First-principles data

| Compound | Symmetry | Theory | Formation enthalpy [eV/atom] |
|---|---|---|---|
| Nb1 O5 W1 | Amm2 | PBEsol | -2.42 |